Simulation summary

| Compound | Case | Method | Average length of the La–O bonds [Å] | Average length of the La–C bonds [Å] | Mean La–La distance across the bridging ligands [Å] | Shortest intermolecular C···H distance [Å] | Shortest H···H contact between neighboring molecules [Å] | Shortest C···C contact between neighboring molecules [Å] |
|---|---|---|---|---|---|---|---|---|
| solid La2(C5H4Me)4(OiPr)2 | molecular crystal, space group P21/c, 2 formula units per primitive cell, hypothetical packing copied from the Y analogue | rev-vdW-DF2 | 2.370 | 2.832 | 3.786 | 2.56 | 2.18 | 3.57 |